First-principles data

Hf on Ni's site in amorphous Ni50Ta50, mean over sites by r2SCAN (remark: not checked against measurements; a learned potential made the glass; only 2 sites gave a value) -> substitutional energy with respect to bulk hafnium and bulk nickel 1.12 eV
hexagonal palladium silicide (space group No. 189), Cr substituting for Si (CrSi), most favorable crystallographically distinct site by r2SCAN (remark: not checked against measurements) -> defect formation energy of dissolved Cr, chemical potentials fixed by bulk Cr and bulk Si 2.05 eV
SnS-type SiS monolayer, polar shift rotated to zigzag, polar-phase lattice parameters by r2SCAN (remark: not checked against measurements; the gap closes away from the polar form, so it's sensitive to the k-mesh; the gap closes, so it's sensitive to the k-mesh) -> energy referenced to the polar state 1530.75 meV per 4-atom cell
tetragonal ruthenium(IV) oxide (space group No. 136), rutile-type lattice, shear plane (110), shear direction [001], with relaxation of all other stresses by RPBE -> shear force per unit deformed area at 1.4% shear strain 1.55 GPa, shear force per unit deformed area at 3.5% shear strain 3.87 GPa, shear force per unit deformed area at 7% shear strain 7.70 GPa, shear force per unit deformed area at 10.5% shear strain 11.4 GPa, shear force per unit deformed area at 14% shear strain 15.0 GPa, shear force per unit deformed area at 17.5% shear strain 18.3 GPa
adsorbate-free Pd(111) surface, ordered monolayer of the amine C10H6F17N (R-NH2 → RNH2*, R = 1H,1H,2H,2H-perfluorodecyl), 1-molecule cell, 3.81 molecules/nm² by r2SCAN+rVV10 on rev-vdW-DF2 geometries (remark: this kind of calculation missed its lab check; r2SCAN+rVV10's magnetism here may be an artefact; such changes were mostly too negative) -> work function change upon coating -1.67 eV
SiHMe3 adsorbed on hydroxylated wurtzite ZnO(0001), with 5.6 bridging OH per nm², coverage 0.92 per nm², reacted: split into SiC3H9 (on O) and H (on Zn), 1 Si-H bond opened by RPBE-D3//r2SCAN+rVV10 (remark: not checked against measurements; the slab has an unscreened polarization field; other products may be lower) -> reactive adsorption energy from the gas (negative if exothermic) -1.68 eV
InGaZnO4 (amorphous, quench rate = 3 K/ps), O atom (neighbours Ga at 1.81 Å (which has 4 O), Zn at 1.88 Å (4 O), In at 2.10 Å (5 O); 3.72 Å from the defect) at an O vacancy with one H 3.6 Å away (charge -1; as H on metal; the missing O was bonded to 2 In and 1 Zn; the metals nearest to the vacant site are Zn at 1.4 Å, Ga at 1.5 Å, In at 2.4 Å, Zn at 2.9 Å and Zn at 3.5 Å) by LAK ΔSCF on r2SCAN geometries (remark: not checked against measurements; a learned potential made the glass; metals trap two of the electrons, and in HSE06 such forms are almost never as stable as charge +1; without the cell's charged background, about 0.2 eV higher per unit of positive charge) -> ΔBE(O 1s) relative to the O mean in the defect-free film -0.58 eV
Sr,Ta-codoped polar orthorhombic ZrO2 (Pca2₁) with 3.12% Sr and 6.25% Ta on the cation sites, zero pressure, single Zr29Ta2SrO64 SQS realization, uniform (no nucleation or domain walls) switching via Pbcm with through-plane O displacement past the cations by r2SCAN+rVV10 -> transition-state volume per cation 33.28 Å³, calculated E_g (at the transition state) 4.1 eV
Si vacancy on Ru/Si-terminated Pnma Ru2Si(100), unreconstructed, termination with the lowest surface energy by PBEsol (remark: the same calculation in r2SCAN missed its lab check on pure metals' adatoms; its lowest form is Ru vacancy plus Ru on Si's site; a lower path may exist; a lower form of the defect may exist; may depend on the cell's size; this ideal face wouldn't be stable in equilibrium) -> E_m (⊥ [010]) 2.53 eV, Q_⊥ (E_f + E_m) for diffusion perpendicular to [010], stoichiometric crystal at 300 °C 3.87 eV, migration energy perpendicular to [010] referenced to the lowest metastable state on the path 2.25 eV
diamond cubic Si (space group Fd-3m), Bi on Si's site next to a vacancy of Si, charge -1, spin 1, about C3v symmetry, nucleus: Bi with 3 Si at 2.71 Å, part of the defect, 3.27 Å from the atom with the most spin by HSE06 (remark: rough, as it's sensitive to the k-mesh; the isotropic part lacks core polarization) -> A_iso(²⁰⁹Bi) -9.40 MHz, anisotropic ²⁰⁹Bi hyperfine constant b (A∥ = a + 2b) 6.53 MHz
reaction CoCp(CO)2* → Co(cyclo[CCHCHCHCH])(CO)2* + H* on Co/Si-terminated CoSi(100) precovered with 5.1 CH3 per nm², surface cell area 1.56 nm² by harmonic transition-state theory on optB88-vdW//rev-vdW-DF2 (remark: the same calculation in rev-vdW-DF2 missed its lab check on clean surfaces' barriers; may be too fast, as any rise to the separated fragments isn't counted) -> log₁₀ of the forward rate constant k_f (s⁻¹) at 200 °C 10.6, log₁₀ of the forward rate constant k_f (s⁻¹) at 300 °C 10.9, log₁₀ of the forward rate constant k_f (s⁻¹) at 400 °C 11.2, log10 of the reactive uptake coefficient at 300 °C, excluding site blocking by the layer 0.0
amorphous oxide of Ga and Zn in the atomic ratio 2:1, H atom (neighbours Ga at 1.68 Å (which has 3 O), Ga at 1.73 Å (3 O); nearest O at 2.69 and 2.82 Å) at an O vacancy holding one H (charge +1; as H on metal; the missing O was bonded to 3 Ga; nearest metals Ga at 1.6 Å, Ga at 2.2 Å, Ga at 2.7 Å, Zn at 3.2 Å and Ga at 3.5 Å) by r2SCAN (remark: such values missed their lab check, which had only other elements; a learned potential made the glass) -> nuclear quadrupole coupling constant C_Q of ²H 0.062 MHz, electric-field-gradient (EFG) asymmetry η 0.58
inward B diffusion at Rh(110), B areal density 1.6 nm⁻², from the energetically preferred site in the top 2.15 Å to that 2.15–4.3 Å below the surface by BEEF-vdW on rescaled rev-vdW-DF2 geometries (remark: not checked against measurements; a host atom moved far off its site) -> E_a (overall, without ZPE) 1.93 eV
hexagonal zirconium diboride (space group No. 191), Fe substituting for B (FeB) by RPBE on r2SCAN geometries (remark: not checked against measurements; may not be converged with the cell's size) -> defect formation energy of dissolved Fe, chemical potentials fixed by bulk Fe and bulk B 3.95 eV
bare Cu(100) slab, Cl atom (in ClH2Si; bonded to Si) of the adsorbed product of the step SiH2Cl2 → SiH2Cl* + Cl*, at a coverage of 0.99/nm² by PBEsol ΔSCF on r2SCAN+rVV10 geometries (remark: not checked against measurements; the product may have lower forms) -> ΔBE(Cl 2p3/2) vs. Cl bonded to Si in SiH2Cl2(g) (adsorbate-free surface work function Φ added) -2.79 eV
cubic Mg3CdTe4 (space group No. 215), P interstitial (P_i), alloy with ordered site occupancies by HSE06 -> shortest P–Cd separation, defect charge +1 2.50 Å, shortest P–Te separation, defect charge 0 2.42 Å, shortest P–Cd separation, defect charge -1 2.48 Å
quartz (silica) (space group No. 154), defect pair of Sn substituting for Si and an O monovacancy (SnSi–VO), lowest-energy configuration for each charge state by r2SCAN (remark: not checked against measurements) -> (1-/0) CTL above the VBM 5.45 eV, pressure coefficient of the energy separation from the VBM up to the (0/-1) level 51 meV/GPa, pressure coefficient of E_C − ε(0/-1) 42 meV/GPa
SiH3SiH2* on TaSi2(10-12) (Si-terminated) with 9.2 Cl per nm² pre-adsorbed, surface cell area 1.53 nm² by r2SCAN+rVV10//rev-vdW-DF2 (remark: the same calculation in rev-vdW-DF2 missed its lab check on clean surfaces; the surface itself rearranges; the layer rearranges into a higher form than its reference, and a lower one may exist; the layer has a lower arrangement that the search missed; may include a further rebuilding of the surface; the layer is metastable; the clean surface was searched harder than the layer) -> change in adsorption energy relative to the clean surface (positive = weaker binding) 2.19 eV
pristine ZrN(100), ordered monolayer of the thiol C10H5F17S (R-SH → RS* + ½ H2, R = 1H,1H,2H,2H-perfluorodecyl), 2-molecule cell, 2.73 molecules/nm² by optB88-vdW on rev-vdW-DF2 geometries (remark: not checked against measurements; noisy by about 0.05 eV) -> surface work function prior to functionalisation 2.71 eV
amorphous Si3N4 with 4.3 NH2 and 4.3 NH per nm², etch step (*N)SiF3 + HF(g) + H2O(g) → *NH + H2O(g) + SiF4(g) (HF breaking the last Si-N back bond, with H2O as the proton's relay; once the site has reacted with 2 HF; the site also has a dative bond to *NH2), at the Si that starts bonded to F at 1.61, F at 1.61, F at 1.63, N at 1.72 and N at 2.15 Å, whose 1.72 Å bond breaks, 1.16 nm² cell by RPBE//r2SCAN+rVV10 (remark: r2SCAN+rVV10 missed its lab check on barriers; a higher saddle may lie on the way; its edge-sharing tetrahedra may be unusually reactive; one patch of a glass that a learned potential made; one site of one small amorphous model; the surface is metastable, as it has a lower form) -> intrinsic activation barrier (referenced to the adsorbed reactants) 1.83 eV
clean TiN(100) surface, surface N atom (bonded to 5 Ti, and to W of the adsorbate; level with the adsorbate-free surface's top heavy atom) beside reacted WCl6 (split into Cl4W (on N and Ti) and 2 × Cl (on Ti)), at a coverage of 0.86/nm² by PBEsol ΔSCF on r2SCAN+rVV10 geometries (remark: its lab check passed, but had no case like this; other products may be lower) -> N 1s core-level binding energy relative to E_F (calibrated against one experimental peak) 398.16 eV, binding energy offset of the nitrogen 1s photoemission peak from the substrate's own peak 0.73 eV
AlN(10-10), with one NH2 on each top Al and one H on each top N, band of the antisymmetric N-H stretch of weakly hydrogen-bonded NH2 bonded to Al (2 modes per cell) at the reacting site after the step N-H* + N-Hf(NH2)3* → (N)2Hf(NH2)2* + NH3 (earlier: HfCl4 binds at N-H and loses Cl as HCl, then NH3 replaces the grafted group's Cl with NH2, releasing HCl (three times)), 0.9 nm² cell by rev-vdW-DF2 (remark: not checked against measurements; the product may have lower forms) -> IR intensity per cell from the dynamic dipole normal to the surface 0.0 km/mol
orthorhombic zirconium disilicide (space group No. 63), Ta substituting for Si (TaSi), most favorable crystallographically distinct site by r2SCAN -> QTAIM atomic charge q(Ta) 0.38 e, magnetic moment on the Ta atom 0 μ_B, trace of the relaxation volume tensor 8.7 Å³, shortest Ta-Si interatomic distance 2.68 Å, shortest Ta-Zr interatomic distance 2.78 Å
o-hafnia (space group No. 29), W substituting for Hf (WHf), M_tot = 0 μ_B at q = -4, M_tot = 1 μ_B at q = -5 by DD-r2SCAN (remark: one charge is never the lowest (negative U); an unsure charge correction; such barriers missed their lab check, and real ones can be far lower) -> height of the crossing point above the initial-state minimum in the configuration coordinate diagram, electron capture at q = -4 0.03 eV, Marcus activation energy for electron capture by the defect in charge state -4 0.03 eV
amorphous oxide of In and Ga in the atomic ratio 1:2, Ga atom (bonded to 6 O; 3.81 Å from the defect) at an O vacancy (charge +2; the missing O was bonded to 2 Ga; nearest metals Ga at 1.9 Å, Ga at 2.7 Å, Ga at 2.8 Å, In at 2.8 Å and Ga at 3.1 Å) by r2SCAN (remark: not checked against measurements; a learned potential made the glass; without the cell's charged background, about 0.2 eV higher per unit of positive charge; with the core hole its sign may differ) -> Ga 1s BE shift (initial state only) vs. mean Ga BE of the defect-free film -0.23 eV, initial-state Ga 1s core-level binding energy shift relative to the same atom in the defect-free structure 0.18 eV
amorphous Al2O3 between Mo(110) electrodes with 6.2 more O per nm², Mo atom (bonded to 1 C at 2.18 Å, 1 O at 2.47 Å and 6 Mo at 2.54 to 3.19 Å; bonded to the added C; in the electrode's outer plane) at interstitial C (in the electrode's outer plane) in a stack by LAK ΔSCF on r2SCAN geometries (remark: atoms' shifts narrowly missed their lab check; one small model of the interface; the stack has a lower, rebuilt form; includes a wider rearrangement of the stack) -> defect-induced shift in the Mo 3d binding energy of the same atom -0.08 eV
Si-Si cleavage by HF2⁻(aq) in SiGe modeled as the SiF3-Si(SiH3)(GeH3)2 cluster, 3 added explicit waters, c(etchant) = 1 mol/L, along the associative path by ωB97M-V/C-PCM//B3LYP-D4 (remark: this method missed its lab check; the change with temperature is unreliable; a lower path may exist) -> log10 of the reaction rate per bond in 1/s from the Eyring equation at 80 °C with 1 M etchant 6.5
HZO (space group No. 7), defect pair of W substituting for Hf and a Hf monovacancy (WHf–VHf), polar orthorhombic phase, Hf and Zr in alternate (001) planes, charge -1, spin 1/2, about C1 symmetry, nucleus: Zr with 7 O at 2.03 to 2.30 Å, 4.17 Å from the atom with the most spin by HSE06 (remark: this charge is never the stable one) -> ⁹¹Zr quadrupole coupling constant C_Q 22.6 MHz, EFG asymmetry (V_xx − V_yy)/V_zz 0.06, site spin magnetisation (Voronoi-cell integration) 0.006 electrons, s-orbital spin population in the atom's PAW sphere 0.002 electrons, N_p↑ − N_p↓ in the atom's PAW sphere 0.001 electrons, N_d↑ − N_d↓ in the atom's PAW sphere 0.003 electrons
monoclinic Al7BN8 (space group No. 8), Co substituting for Al (CoAl), ordered alloy, 4-fold N-coordinated 4b site, mean host bond length 1.90 Å, optimal growth conditions for incorporation on this site, μ(Co) = 0 eV and μ(Al) = -2.23 eV with respect to the elements by r2SCAN with HSE06 band edges (remark: the host itself is unstable; the chemical potentials are unsure; not checked against measurements) -> E_form at the VBM (q = +2) -0.11 eV, E_form at the VBM (q = +1) 1.04 eV, E_form at the VBM (q = 0) 2.17 eV, E_form at the VBM (q = -1) 4.51 eV, E_form at the VBM (q = -2) 9.05 eV, energy of defect formation with the Fermi level at the gap centre 1.97 eV
pristine NiAl(110), ordered monolayer of the sulfonic acid C4H10O3S (R-SO3H → RSO3* + ½ H2, R = butyl), 2-molecule cell, 3.46 molecules/nm² by rev-vdW-DF2 -> tail gauche bond count 0 per cell, average number of molecule–surface bonds 2 per molecule, average length of the bonds between the molecule's oxygen and surface aluminum 1.92 Å
V_O–2H complex near the interface of SiO2 on the polar Al0.25Ga0.75N faces, 1.0 Å inside a-SiO2, from interface 1, the metal face (0001) of Al0.25Ga0.75N against SiO2 by HSE06 (remark: one site in one model; the passivant doesn't stay bonded at the defect) -> net spin moment, q = +4 0.00 μ_B
Hf0.5Zr0.5O2 (polar orthorhombic Pca2₁) doped with Ba on 3.12% of the cation sublattice and charge-balanced by vacancies on 1.56% of O sites, Zr16Hf15BaO63 SQS supercell, one configuration, matched to the polar phase's (111) plane at 0% biaxial strain, own lowest-energy orientation by r2SCAN+rVV10 (remark: not checked against measurements) -> calculated E_g (counting any defect levels) 4.3 eV